Simulation summary

| formula | space group | theory | result |
|---|---|---|---|
| monoclinic CaMg3In2 | C2/m | DFT (r2SCAN) | In 5s orbital occupancy per atom 1.6; In 5s-band center vs. E_F (occupied states) -5.53 eV; In 5p orbital occupancy per atom 3.4; In 5p-band center vs. E_F (occupied states) -1.96 eV |
| orthorhombic Sc3Pd | Pnma | DFT (r2SCAN) | Sc 3d orbital occupancy per atom 1.8; Sc 3d-band center vs. E_F (occupied states) -1.31 eV; Pd 4d orbital occupancy per atom 9.2; Pd 4d-band center vs. E_F (occupied states) -3.84 eV |